| formula | system | functional | remark | isotropic hyperfine parameter A_iso of chlorine-35 [MHz] | b(³⁵Cl) (with A∥ = a + 2b) [MHz] |
|---|---|---|---|---|---|
| corundum (aluminium oxide) | chlorine–silicon defect pair (ClO–SiAl), charge -1, spin 1/2, about C1 symmetry, nucleus: Cl with 3 Al at 2.13 to 2.22 Å, part of the defect, 2.71 Å from the atom with the most spin | HSE | the isotropic part lacks core polarization; in a test radical the isotropic part was over 25% off the all-electron value | 44.1 | 4.51 |